Computed values

## YbRu2Si2 (I4/mmm)
DFT-r2SCAN results
nearest-neighbour Ru–Si distance: 2.36 Å
nearest-neighbour Yb–Ru distance: 3.16 Å